Computed values

According to AM05, CsCl-type silver monochloride (remark: doubtful: it includes the strain energy of another functional's geometry) has a relative energy (rocksalt phase = 0) of 130.1 meV per atom.